According to r²SCAN+rVV10, As3GeSi2 [C2/m] has a theoretical smallest direct band-gap energy E_g,dir of 1.22 eV.
According to r²SCAN, Gd5O12Y3 [I2_12_12_1] has a theoretical smallest direct band-gap energy E_g,dir of 4.19 eV.
At the r²SCAN+U level, SrLaMnTaO6 [Pc] shows a theoretical smallest direct band-gap energy E_g,dir of 3.06 eV and a theoretical electronic band gap E_g with SOC included of 3.02 eV.
At the r²SCAN level, CuGdO3 [Pnma] shows a theoretical smallest direct band-gap energy E_g,dir of 0.52 eV.